First-principles data

Compound, Symmetry, System, Theory, Remark, Result
O7 Rb2 W2, "C2/c, no. 15", -, r2SCAN, -, V/N 19.7 Å³ per atom
Fe9 Ga1 Ni2, "P-3m1, no. 164", -, r2SCAN, -, formation energy from the elements -0.01 eV atom⁻¹
Na3Al(HPO4)(PO4)(OH), C2/m, -, r2SCAN, -, V/N 11.0 Å³ per atom
B1 In1 N2 (1 1 0) surface, "I-42d, no. 122", -, r2SCAN, -, specific surface energy 1.25 J m⁻²
Al1 O21 Si6 Y5, "P1, no. 1", -, PBE0, -, theoretical minimum vertical gap between the valence and conduction bands 7.08 eV; volumetric mass density 4.03 g/cm3; decomposition energy (negative if stable) 82 meV/atom
Ba1 Co2 Ni3 O10, "C2/m, no. 12", -, HSE06, -, theoretical minimum vertical gap between the valence and conduction bands 2.82 eV; volumetric mass density 4.71 g/cm3; decomposition energy (negative if stable) 86 meV/atom
Pt4AlGe2Si, P21, -, r2SCAN, -, theoretical E_gap 0.00 eV
Fe3CuAl4, P4/mmm, -, r2SCAN, -, maximum on-site magnetic moment 2.32 Bohr magnetons; net magnetization 0.00 T; absolute DOS spin polarization at EF 0.00 %
YCo4B4, P42/nmc, -, r2SCAN, the magnetic order is undecided, maximum on-site magnetic moment 0.79 Bohr magnetons; net magnetization 0.00 T; absolute DOS spin polarization at EF 0.00 %; energy of the lowest non-ferromagnetic order relative to the ferromagnetic state -2 meV per magnetic atom
KMgBi, P63/mmc, (0001) surface, r2SCAN, -, specific surface energy 0.30 J m⁻²
Fe1 Zn2 (1 0 0) surface, "P4/mmm, no. 123", -, r2SCAN, -, specific surface energy 1.21 J m⁻²
ordered Ta0.5Nb0.5C, "I41/amd, no. 141", temperature: 1600, "PET-MAD, by classical dynamics at 300 K", -, linear expansion coefficient α at room temperature from uMLIP molecular dynamics 7.4 ppm/°C